With PBEsol on HSE06 geometries, we obtain for Fe on Ga's site next to Li on Ga's site in wurtzite GaN (P63mc) (charge -1, spin 3, about Cs symmetry, nucleus: N with 1 Fe at 1.88 Å, 2 Ga at 1.90 Å and 1 Li at 2.00 Å, 1.88 Å from the atom with the most spin) (remark: a state with opposed spins is lower; not HSE06's ground state; not a gapped ground state in this method) an isotropic ¹⁴N hyperfine coupling a of 3.89 MHz, an axial ¹⁴N hyperfine coupling b (A∥ = a + 2b) of -0.80 MHz, a quadrupole coupling eQVzz/h of ¹⁴N of -1.32 MHz and a net spin on the atom (in its Voronoi cell) of 0.319 electrons.